First-principles data

According to RPBE//r²SCAN+rVV10, the etch step O2(g) → 2 O (each on 3 Ru) (O2 breaking its O-O bond) on bare Ru(0001) surface (A = 1.01 nm² per surface cell) (remark: not checked against measurements) has a binding energy of the reactant on the surface before reaction (negative if bound) of -1.51 eV and a product energy with respect to the separated reactants of -4.69 eV.
At the DFT (r2SCAN) level, an O atom (neighbours Zn at 1.88 Å (which has 3 O), Zn at 1.92 Å (4 O), In at 2.08 Å (6 O); 2.48 Å from the defect) with the most spin in its sphere at interstitial H (charge 0; as H on metal; nearest metals Zn at 1.6 Å, In at 2.1 Å, Zn at 3.2 Å, In at 3.5 Å and Ga at 3.6 Å) in low-density amorphous InGaZnO₄ (4.75 g/cm³) (remark: a learned potential made the glass; the structure isn't a minimum in HSE06; this form is never the stable one in HSE06) shows a s-orbital spin population in the atom's PAW sphere of 0.005 electrons and an atomic p spin population (PAW sphere) of 0.165 electrons.
According to r²SCAN+rVV10, the band of the rock of CH3 bonded to Si (18 modes per cell) on CH₃-terminated Si(111) (one CH₃ per surface Si atom) (A_cell = 1.2 nm²) has a position of the band's lowest-lying mode in the harmonic approximation of 758 cm⁻¹ and a harmonic wave number of the uppermost mode in the band of 782 cm⁻¹.
According to PBEsol + transition-state theory with r²SCAN vibrations, an Os interstitial in OsSi (Pm3̄m) (remark: the same calculation in r2SCAN missed its lab check on diffusion in compounds; a lower path may exist) has a lg D of the migrating defect, D in cm² s⁻¹, 300 °C of -8.2.
According to DD-r²SCAN, Au at the Si position in beta-Si₃N₄ (P6₃/m) (total magnetic moment 1 μB for q = 0 and 0 μB for q = -1) (remark: the spin is unsure; such values missed their lab check) has a lattice relaxation energy in charge state 0, starting from the relaxed structure of charge state -1 of 0.60 eV, a Huang–Rhys factor for lattice relaxation after the charge-state change -1 → 0, evaluated in charge state 0 of 14, an effective phonon frequency ħΩ for charge state 0 in the 0/-1 configuration coordinate diagram of 31 meV, a lattice relaxation energy in charge state -1, starting from the relaxed structure of charge state 0 of 0.66 eV, a Huang–Rhys factor for lattice relaxation after the charge-state change 0 → -1, evaluated in charge state -1 of 15 and an effective phonon frequency ħΩ for charge state -1 in the 0/-1 configuration coordinate diagram of 34 meV.
According to r²SCAN+rVV10, P42/nmc tetragonal Hf₀.₅Zr₀.₅O₂, Sc on 6.25% of cation sites, compensating O vacancies on 1.56% of O sites (no applied stress, one SQS realization with cell contents Hf₁₅Zr₁₅Sc₂O₆₃) (remark: this method missed its lab check) has a ΔE vs. Pca2_1 of 33.4 meV per formula unit.
According to DFT (r2SCAN), the 18 In atoms in amorphous oxide with a metal composition of In:Ga:Zn = 1:1:2 (quenched structure 6, no defects) (remark: not checked against measurements; a learned potential made the glass) has a mean initial-state 1s binding energy of the 8 In atoms bound to 5 O minus that of all In atoms of 0.08 eV and a mean initial-state 1s binding energy of the 10 In atoms bound to 6 O minus that of all In atoms of -0.07 eV.
According to DFT (r2SCAN), Ni substituting for Al at the Σ5 (310)[001] symmetric tilt grain boundary in CsCl-type NiAl (one antisite atom per 0.78 nm²) (remark: not checked against measurements; the host has moments that may be an artifact) has a Rice-Wang change in work of separation per antisite atom, with the antisite atom at its most stable site on either fracture surface (negative = embrittling) of 0.52 eV, a ΔW_sep/A, antisite atom at its most stable site on either fracture surface of 0.11 J m⁻² and an antisite free-surface segregation energy, preferred site on either fracture surface vs bulk NiAl substitutional site (negative if favourable) of -0.09 eV.
At the rev-vdW-DF2//r²SCAN+rVV10 level, the reaction BH3(g) → BH2* + H* (dissociative adsorption) at neighbouring atoms of two dimers in one row (bare Ge and bare Ge) on clean Ge(001)-2x1 (lateral cell area of 2.56 nm²) (remark: not checked against measurements) shows a pre-reaction adsorption energy, negative when bound of -1.18 eV and an E_rxn (product vs. separated reactants) of -0.96 eV.
At the r²SCAN on r²SCAN+rVV10 geometries level, an O atom (in CO2; bonded to C) of reacted CO2 (turned into C2H3O2 (with CH3 from the slab, on Si)) on a-SiO₂ (4.1 Si-CH₃/nm²) (0.69 nm⁻² coverage) (remark: one small patch, and a learned potential made the glass; other products may be lower) shows an O Bader charge (ground state) of -1.20 e, an atoms-in-molecules (AIM) charge on O with the core vacancy present and its charge counted of -0.67 e and a screening electrons gained by the adsorbate with the core hole (Bader count, which overstates charge transfer) of 0.39.
At the PBE0-D3(BJ)//ωB97X-D3(BJ) level, the gas-phase dissociation Mo(OMe)4 → Mo(OMe)3 + OCH3 (remark: not checked against measurements; a ground state's spin is unsure) shows a bond dissociation energy (BDE) at 0 K of 2.92 eV.
According to DFT (r2SCAN), Al at the Hf position paired with F at the O position in ordered Hf₀.₅Zr₀.₅O₂ (Pc) (chemically ordered alloy, most stable configuration at every charge state) (remark: the supercell may bias an open shell's anisotropy; not checked against measurements) has a lowest principal value of the defect elastic dipole, q = -1, Fermi energy at the valence-band maximum (expansion positive) of -2.0 eV, an intermediate principal value of the elastic dipole tensor (positive = expansive) for charge state -1, Fermi level at the VBM of 0.8 eV and a maximum principal elastic dipole, charge -1, E_F − E_VBM = 0 (positive for expansion) of 5.0 eV.
At the HSE06+rVV10 on r²SCAN+rVV10 geometries level, one Cd atom on free-standing pristine monolayer 1T-ZrS2 (remark: the same calculation in r2SCAN+rVV10 missed its lab check; may not be converged) shows a maximum binding energy over all sites, relative to the free atom (positive = bound) of 0.22 eV and a penetration transition-state energy vs. free atom of 3.81 eV.
At the hybrid DFT (HSE06) level, Zn at the Ga position in GaN (most stable geometry for each charge state) (remark: not checked against measurements) shows an Ω_rel at q = 0 of 2.2 Å3, a biaxial strain coefficient of the formation energy, (001) plane, tensile strain positive, charge state q = 0 of -19 meV/%, a dE_f/dε for uniaxial stress ∥ [100] (ε > 0 in tension, q = 0, min. over orientations) of -35 meV/% and a dE_f/dε for uniaxial stress ∥ [100] (ε > 0 in tension, q = 0, max. over orientations) of 8 meV/%.
According to r²SCAN+rVV10, the reaction [C5H7O2]* + Mo(CO)6 → [C5H7O2]Mo(CO)5* + CO at a full inhibitor layer of acetylacetone (enol) (bound by Hacac → C5H7O2* + ½ H2; 2.7 per nm²) on bare W(110) (1.48 nm² cell) has a Mo–O distance between the reacting atoms in the transition state of 2.66 angstrom and a Mo–C distance between the reacting atoms in the transition state of 2.82 angstrom.
At the r²SCAN + Landauer transport level, the Σ57 (227)[1-10] symmetric tilt grain boundary in fcc Al (remark: this method missed its lab check) shows an area-normalized resistance of 0.310 fΩ m², a mean electron reflectivity of 30.9 % and a Landauer conductance per unit area of 0.9968 ×10¹⁵ S/m².
According to DLPNO-CCSD(T)/CBS//B3LYP-D4 plus ωB97M-V/SMD solvation, the aqueous cleavage of the Ge-H bond of GeH(GeH3)2-H (a cluster model of germanium) by water (no further explicit waters, etchant at 1 mol/L, direct path with no adduct) (remark: this method missed its lab check; ωB97M-V's barriers for Ge and SiGe are far above those from measured etch rates) has a ΔG‡(25 °C, largest rise from reactants or any earlier minimum) of 229.9 kJ/mol and a log10 of the per-bond transition state theory rate in s⁻¹ at 25 °C in pure H2O of -27.5.
According to HSE06 on r²SCAN+rVV10 geometries, a 4-layer stack of BN in Ab Ba Ac Ca stacking (stacking sequence read from the bottom up, capital letters denote anions) (remark: not checked against measurements) has a valence-band maximum (VBM) energy referenced to the upper vacuum level, at a fraction 0.95 of the path from Γ to K of -6.508 eV, a layer-projected weight of the valence band maximum (VBM) on layer 1 from the bottom of 61 %, a layer-projected weight of the valence band maximum (VBM) on layer 2 from the bottom of 38 %, a layer-projected weight of the valence band maximum (VBM) on layer 3 from the bottom of 1 %, a layer-projected weight of the valence band maximum (VBM) on layer 4 from the bottom of 0.00 % and an energy of the conduction band bottom at M with the top-side vacuum level set to zero of -0.969 eV.
According to DFT (r2SCAN), a Ga atom (neighbours O at 1.77, 1.84 and 1.93 Å; nearest metal Ga at 2.82 Å; 1.97 Å from the defect) with the most spin in its sphere at an O vacancy (charge +1; the missing O was bonded to 1 In and 2 Ga; nearest metals Ga at 1.5 Å, Ga at 2.0 Å, In at 2.5 Å, Ga at 3.3 Å and Ga at 3.6 Å) in amorphous indium gallium oxide with an atomic In:Ga ratio of 1:5 (remark: a learned potential made the glass; this form is never the stable one in HSE06) has a s-orbital spin population in the atom's PAW sphere of 0.066 electrons, an atomic p spin population (PAW sphere) of 0.093 electrons and a d-orbital spin population in the atom's PAW sphere of 0.011 electrons.
At the detailed balance with unit sticking on rev-vdW-DF2 level, Al(CH₃)₂Cl on Rh(211) (remark: this method missed its lab check on binding energies; some starts fell apart, so it may be short-lived) shows a log10(k_des/s⁻¹) at 200 °C of -8.7, a log10(k_des/s⁻¹) at 300 °C of -4.2 and a log10(k_des/s⁻¹) at 400 °C of -1.1.
At the B2GP-PLYP-D3(BJ)//ωB97X-D3(BJ) level, the polar dissociation of an isolated SiFCl₃ molecule to SiFCl₂⁺ and Cl⁻ by electron impact (remark: not checked against measurements) shows a 0 K thermochemical limit for the reaction of 9.35 eV.
At the DFT (r2SCAN) level, a substitutional Ga impurity in Mo (Im3̄m) shows a defect relaxation volume (216-site supercell) of -1.4 Å3, a shortest defect–Mo distance of 2.76 angstrom and a QTAIM charge of the Ga defect atom of -0.21 e.
According to dielectric-dependent range-separated hybrid r²SCAN, Ni_Mo in free-standing monolayer 2H-MoS₂ (remark: such values missed their lab check) has a (-1/-2) charge transition level above the VBM of 2.90 eV, a (-1/-2) charge transition level below the CBM of -0.15 eV and a vacuum-referenced (-1/-2) charge transition level of -3.76 eV.
At the DFT (r2SCAN) level, the Σ33 (441)[1-10] symmetric tilt grain boundary in fcc Cu (remark: a lower structure may exist; may depend on the cell's size) shows a smallest distance between two Cu atoms of 2.38 angstrom.
At the ωB97M-V//ωB97X-D3(BJ) level, the gas-phase DEA channel Ir(SiH₃)(CO)₂ + e⁻ → Ir(SiH₃)(CO)⁻ + CO (remark: not checked against measurements; includes a large, rough spin-orbit shift) shows a 0 K thermochemical limit for the reaction of -0.24 eV.
At the DFT (r2SCAN) level, interstitial O near the interface of amorphous HfO2 on amorphous In3GaZn2O8 (5.8 Å into the amorphous In3GaZn2O8 from interface 2, bonded to 1 O at charge +2, bonded to 1 Ga + 2 In + 1 Zn at charge -2) (remark: one site in one model; shallow levels aren't counted; the defect moves or rebonds away from this site) shows an equilibrium charge state for E_F = E_VBM of a-In₃GaZn₂O₈ of 0.00 e and a q at E_F = E_CBM of amorphous In₃GaZn₂O₈ of -2 e.
According to ωB97X-D3(BJ), gaseous SnMe(OH)3⁺ (doublet, cation of: trihydroxo(methyl)tin) has a zero point energy (ZPE) of 2.016 eV.
At the DFT (r2SCAN) level, wurtzite GaN with Dy on 16.7% of the cation sites (stress-free, one quasi-random Ga40Dy8N48 cell, single domain) (remark: not checked against measurements) shows an elastic constant C11 of 286 GPa, an elastic constant C12 of 129 GPa, an elastic constant C13 of 111 GPa, an elastic constant C33 of 286 GPa and an elastic constant C44 of 77 GPa.
According to LAK on r²SCAN geometries, an O atom (bonded to 3 In; 3.96 Å from the defect) at an O vacancy holding two H (charge 0; as two H on metals; the missing O was bonded to 4 In; nearest metals In at 2.1 Å, In at 2.4 Å, In at 2.7 Å, In at 2.8 Å and In at 3.5 Å) in non-crystalline In₂O₃ (remark: such values missed their lab check; a learned potential made the glass; includes a lasting rearrangement of the glass) has a nuclear quadrupole coupling constant C_Q of ¹⁷O of 4.16 MHz.
At the DLPNO-CCSD(T)/CBS//B3LYP-D4 plus ωB97M-V/SMD solvation level, the aqueous cleavage of the Si-H bond of Si(SiH3)2(OH)-H (a cluster model of silicon) by water (3 further explicit waters, in pure water, associative path) (remark: this method missed its lab check) shows a relative Gibbs energy of the pre-reactive complex (25 °C, separated reactants as zero) of 14.4 kJ/mol, a ΔG of the adduct intermediate with respect to the separate reactants at 25 °C of 106.6 kJ/mol, a Gibbs energy change from the separated reactants to transition state 2 (Si–H bond scission accompanied by hydrogen transfer) at 25 °C of 111.6 kJ/mol and a ΔG of the product complex vs. separated reactants (25 °C) of -57.8 kJ/mol.
According to harmonic transition-state theory on RPBE//rev-vdW-DF2, CH₃CH₂CH₂CH₂(ads) → CH₃CH₂CH₂CH(ads) + H(ads) on Si-terminated C54-phase TiSi₂(111) has a base-10 logarithm of the forward reaction rate constant in s⁻¹ at 200 °C of 4.5, a base-10 logarithm of the forward reaction rate constant in s⁻¹ at 300 °C of 6.0, a base-10 logarithm of the forward reaction rate constant in s⁻¹ at 400 °C of 7.0 and a log10(k_rev/s⁻¹) at 300 °C, per site at unit coverages of 11.4.
At the HSE06+rVV10 on r²SCAN+rVV10 geometries level, one Pt atom on free-standing pristine monolayer 1T-ZrS2 (remark: not checked against measurements; may not be converged) shows an energy barrier for passing through the monolayer from the landing site of 2.36 eV.